Crystal, System, Method, Remark, Result
gas-phase reaction Ti(NCO)(OMe)3 → Ti(OMe)3 + NCO, -, r2SCAN-D4//PBE0-D3(BJ), not checked against measurements, BDE_298 438.7 kJ/mol
gas-phase reaction GeMe3Br → GeMe2Br + Me, -, PBE0-D3(BJ), -, BDE_298 323.3 kJ/mol; reaction entropy at a temperature of 298 K and a pressure of 1 bar 171 J/(mol K)
gas-phase reaction Sb(NEt2)3 → Sb(NEt2)2 + NEt2, -, ωB97M(2)//PBE0-D3(BJ), not checked against measurements, BDE_298 235.7 kJ/mol
gas-phase reaction AlEt2Cl → AlEtCl + Et, -, PBE0-D3(BJ), not checked against measurements, BDE_298 303.6 kJ/mol; reaction entropy at a temperature of 298 K and a pressure of 1 bar 198 J/(mol K)
gas-phase reaction SiMe3(NC4H8) → SiMe2(NC4H8) + Me, NC4H8: pyrrolidino, PBE0-D3(BJ), -, BDE_298 364.4 kJ/mol; reaction entropy at a temperature of 298 K and a pressure of 1 bar 164 J/(mol K)
gas-phase reaction ZnCl2(AsH3) → ZnCl2 + AsH3, -, ωB97M-V//PBE0-D3(BJ), not checked against measurements, BDE_298 26.1 kJ/mol; reaction free energy at 298 K and 1 bar -3 kJ/mol; reaction free energy at 500 K and 1 bar -24 kJ/mol; reaction free energy at 700 K and 1 bar -46 kJ/mol
gas-phase reaction HfF(OH)3 → HfF(OH)2 + OH, -, ωB97M(2)//PBE0-D3(BJ), not checked against measurements, BDE_298 542.7 kJ/mol
gas-phase reaction Ni(CO)3(PMe3) → Ni(CO)2(PMe3) + CO, -, ωB97M(2)//PBE0-D3(BJ), this method missed its lab check, BDE_298 168.0 kJ/mol
the gas-phase reaction GaMe2(OMe) → GaMe2 + OMe, -, ωB97M(2)//PBE0-D3(BJ), not checked against measurements, BDE_298 403.3 kJ/mol
gas-phase reaction AsBr2 → AsBr + Br, -, CCSD(T)//PBE0-D3(BJ), -, BDE_298 242.4 kJ/mol
gas-phase reaction Mo(OH)5 → Mo(OH)4 + OH, -, CCSD(T)//PBE0-D3(BJ), not checked against measurements, BDE_298 355.9 kJ/mol
the gas-phase reaction AlMe3(NHMe2) → AlMe3 + HNMe2, -, PBE0-D3(BJ), this method missed its lab check, BDE_298 114.8 kJ/mol; reaction entropy at a temperature of 298 K and a pressure of 1 bar 173 J/(mol K)
gas-phase reaction Sn(nacnac)2 → Sn(nacnac) + nacnac, "nacnac: N,N'-dimethyl-2,4-pentanediiminato", PBE0-D3(BJ), not checked against measurements, BDE_298 279.6 kJ/mol; reaction entropy at a temperature of 298 K and a pressure of 1 bar 245 J/(mol K)
gas-phase reaction MgCp2(NCMe) → MgCp2 + MeCN, NCMe: acetonitrile, r2SCAN-D4//PBE0-D3(BJ), not checked against measurements, BDE_298 20.9 kJ/mol
gas-phase reaction Ru(vtms)(CO)4 → Ru(CO)4 + SiMe3(vinyl), vtms: vinyltrimethylsilane, ωB97M-V//PBE0-D3(BJ), this method missed its lab check, BDE_298 129.2 kJ/mol; reaction free energy at 298 K and 1 bar 71 kJ/mol; reaction free energy at 500 K and 1 bar 29 kJ/mol; reaction free energy at 700 K and 1 bar -12 kJ/mol
gas-phase reaction MgCp2(NH3) → MgCp2 + NH3, -, PBE0-D3(BJ), not checked against measurements, BDE_298 35.1 kJ/mol; reaction entropy at a temperature of 298 K and a pressure of 1 bar 109 J/(mol K)